DFT results

Task: estimate the r²SCAN result for MgVIr2 in P4/mmm.
Answer: average Bader volume of Mg 5.1 Å^3, average Bader volume of V 8.5 Å^3 and average Bader volume of Ir 22.0 Å^3

Task: estimate the r²SCAN result for Fe3Co in P-1.
Answer: incompressibility 197 GPa

Q: What does r²SCAN give for ZrRhSi in P-62m?
A: The plasma frequency ωp is 2.72 eV, the root mean square (RMS) electron velocity on the Fermi surface is 2.57 ×10⁵ m/s, the ρ0 × λ is 18.6 ×10⁻¹⁶ Ω m², the smallest principal plasma frequency is 2.29 eV, the max. plasma freq. is 3.43 eV and the product of resistivity and electron mean free path along the most favourable axis is 13.0 ×10⁻¹⁶ Ω m².

Task: estimate the r²SCAN result for CrCo3P4 in Pm.
Answer: density of states at the Fermi energy 0.28 per eV per atom

Q: What does r²SCAN give for stannite copper manganese tin sulfide?
A: The Sn 5p electron count per atom (filled states) is 2.0, the S 3p electron count per atom (filled states) is 4.8 and the centre of gravity of the occupied S 3p states with respect to the top of the valence band is -4.10 eV.

Task: estimate the r²SCAN result for EuCo2Ga3 in Cmcm.
Answer: average net Bader charge per Eu atom 1.26 e, average net Bader charge per Co atom -0.32 e and average net Bader charge per Ga atom -0.21 e

Q: What does r²SCAN+U give for Rb3Cr(OH)6 in R-3c?
A: The pressure coefficient of the band gap dE_g/dP is 120 meV/GPa, the computed derivative of the band gap with respect to ln V is -3.30 eV, the computed logarithmic volume derivative of the minimum direct bandgap is -3.42 eV, the volume scaling exponent of the magnetic moment is 0.04 and the B is 27.4 GPa.

Q: What does r²SCAN give for TiRu6Si5 in Cmmm?
A: The interband part of Im ε(ω) at a photon energy of 0.5 eV is 34, the interband part of Im ε(ω) at a photon energy of 0.75 eV is 17, the interband part of Im ε(ω) at a photon energy of 1 eV is 17, the interband part of Im ε(ω) at a photon energy of 1.25 eV is 16, the interband part of Im ε(ω) at a photon energy of 1.5 eV is 14 and the interband part of Im ε(ω) at a photon energy of 2 eV is 13.